Sr5MgO6 (C2/m), +1% biaxial strain in the (100) plane | r2SCAN | calculated minimum direct band gap: 4.008 eV
CaMoAsO$_6$ (P312) | vdW-DF2 (remark: doubtful) | heat of formation: -2.21 eV atom⁻¹
NiAs-type magnesium selenide, (0001) plane strained biaxially by +0.75% | LDA | calculated minimum direct band gap: 2.146 eV; vs observed: unstrained MgSe (zinc blende, F-43m): band gap = 4.05 eV (300 K)
Y$_4$Zr (I4/m) | HSE06 | calculated band gap E$_g$: 0.00 eV
CsNaHgS2 (I-4m2) | PBEsol (remark: doubtful) | average high-frequency dielectric constant: 5.910 | directionally averaged long-wavelength refractive index: 2.431
silicon disulfide (Ibam), P = 6 GPa | rVV10 | calculated minimum direct band gap: 2.658 eV
MnIrPtAl (F-43m) | MACE-MPA-0 (machine-learned potential) (remark: without LO-TO splitting) | maximum zone-center phonon frequency (no LO-TO splitting): 267 cm⁻¹
Ti$_3$NbC$_2$ (R-3m) | LDA | heat of formation: -0.68 eV atom⁻¹
Sr$_2$CaTe$_3$ (P-3m1) | r2SCAN | bulk elastic modulus: 37 GPa
Be2STe (I-42d) | PET-OMat-S (machine-learned potential) | volume: 18.2 Å^3/atom
Ti3SnO8 (Immm) | r2SCAN+D3(BJ) | heat of formation: -2.96 eV atom⁻¹
ordered In$_{0.5}$Al$_{0.5}$N (R3m), (10-10) plane strained biaxially by +3% | GW (G0W0 from PBE) | calculated band gap E$_g$: 1.25 eV; vs observed: In0.5Al0.5N (alloy, wurtzite, P63mc): optical gap = 2.56 eV (film, sputtered on sapphire, degenerate n-type 10^20-10^21 cm-3, Burstein-Moss shifted)
HfSc$_5$Ru$_4$Ga$_2$ (I4/mmm) | PET-OMat-S (machine-learned potential) | aggregate shear-wave velocity V$_S$: 2.874 km/s | Debye temperature from elastic constants: 367.4 K
pentacopper silicide (P-62m), uniaxial strain ∥ [11-20]: -3% | PET-MAD-S 1.6 (machine-learned potential) (remark: without LO-TO splitting) | maximum zone-center phonon frequency (no LO-TO splitting): 291 cm⁻¹
Mn2Fe4Al5Sn (Imm2) | PBEsol | DOS within ~0.4 eV of E$_F$: 0.903 states/eV per atom | spin polarization P close to the Fermi level: 4.55 % | G$_H$: 59.39 GPa | Young's modulus (Voigt–Reuss–Hill average): 151.7 GPa | largest normal-mode wavenumber at the simulation cell's Brillouin-zone center: 388.4 cm⁻¹ | maximum spin magnetic moment on a single atom: 2.137 μB
BeCu2BrCl3 (Cm), -2.4% biaxial strain in the (010) plane | HSE06 | calculated minimum direct band gap: 3.883 eV | energy relative to the unstrained structure: 4.055 meV per atom | half-trace of the in-plane stress tensor (compression negative): -1.217 GPa